First-principles data

bare Mo(110), surface Mo atom (bonded to 10 Mo, and to 3 C of the adsorbate; 0.1 Å above the adsorbate-free surface's top heavy atom) beside intact adsorbed pyridine, coverage 0.89 per nm² / RPBE ΔSCF on r2SCAN+rVV10 geometries (remark: its lab check passed, but had no case like this) / EB(Mo 3d5/2) (EF = 0, calibrated to one experimental line): 227.76 eV / Mo 3d5/2 core-level shift with respect to the substrate line: -0.14 eV